| Compound | Symmetry | Case | Theory | Remark | Result |
|---|---|---|---|---|---|
| ScInSe2 | R3m | Br substituting for Se (site 2 of 2), 1 in 14 | N12 | - | substitutional energy 0.0 eV |
| Ge3 Ni1 Pd3 Si1 | Pm | - | r2SCAN | - | formation energy -0.4 eV/atom |
| Cu1 Mn1 Se3 Sr1 | P21/m | - | SevenNet-l3i5 (machine-learned potential) | - | isotropic shear modulus μ (Hill approximation) 20.21 GPa; E_VRH 52.59 GPa; Poisson's ratio (Voigt–Reuss–Hill average) 0.301; longitudinal sound speed in the polycrystalline material 3.632 km s⁻¹; transverse elastic wave velocity in the polycrystal 1.939 km s⁻¹; ΘD (elastic) 227.4 K |
| (11-20) ordered Ta1.5Nb0.5CN surface | P-6m2 | d_slab = 4.5 Å | r2SCAN+SOC | - | calculated band gap Eg 0.0 eV |
| Co1 Cu1 Sn4 | P4/mmm | Fe_Cu, substituted fraction x = 1/4 | LDA | doubtful: it includes the strain energy of another functional's geometry | substitutional energy -0.1 eV |
| TaPtCuZn | F-43m | (110) surface, 4.3 Å film | PET-MAD-S 1.6 (machine-learned potential) | - | E_surf 1.8 J/m2 |
| SrTa2Nb2O6 | P4/mmm | neutral O vacancy (2-fold site), 33-atom cell, from the pure elements | r2SCAN | - | formation energy E_f 5.7 eV |
| Ir1 V5 | Cmmm | - | HSE06 | - | density of states within about 0.2 eV of the Fermi energy 0.550 states/eV per atom |
| Fe5 Pd2 Pt5 | - | (100)-oriented film, thickness: approx. 12 Å, indexing: ordered cell, substitution: Mn for outermost Fe | PBEsol | - | calculated band gap Eg 0.0 eV |
| Ni6SnTe2 | I4mm | (100) surface, 3.7 Å film | r2SCAN+SOC | - | density of states within about 0.2 eV of the Fermi energy 1.121 states/eV per atom |
| Cr1 Cs1 Te2 | C2/m | - | WC | - | net magnetic moment μ 0.8 μB/atom |
| (1 0 0) Co1 Cu1 La1 P2 surface | I-4m2 | d_slab = 7.9 Å | HSE06 | - | calculated band gap Eg 0.0 eV |